DFT results

## beta-Lu2Si2O7
r2SCAN meta-GGA results
rms displacement along one axis at 298 K (Lu): 0.065 Å
rms displacement along one axis at 298 K (Si): 0.063 Å
rms displacement along one axis at 298 K (O): 0.087 Å